[r2SCAN+rVV10 shifted to the HSE06 gap] C₆H₁₀Br₂HgN₂S₄ in P1̄: direct-transition absorption onset at α = 1 × 10⁴ cm⁻¹ = 3.99 eV, calculated absorption onset relative to the band gap = 0.02 eV, direct-transition absorption onset at α = 10 × 10⁴ cm⁻¹ = 4.10 eV, direct absorption coefficient at 589 nm = 0.00 per μm, maximum theoretical PV efficiency for a 0.5-micrometer-thick absorber (direct absorption only) = 0.0 %